{"formula": "Cd₂HgMg₂Te₅", "sg": "No. 5", "xc": "vdW-DF-cx", "remark": "doubtful: it includes the strain energy of another functional's geometry", "formation energy [eV per atom]": -0.49}
{"formula": "AsGa₂InSb₂", "sg": "No. 119", "xc": "MACE-MPA-0 (machine-learned potential)", "formation energy [eV per atom]": 0.05}
{"formula": "RhRu", "sg": "No. 166", "xc": "PBEsol", "formation energy [eV per atom]": 0.05}
{"formula": "BaH₉Re", "sg": "No. 194", "xc": "PET-OMAD-S (machine-learned potential)", "formation energy [eV per atom]": -0.34}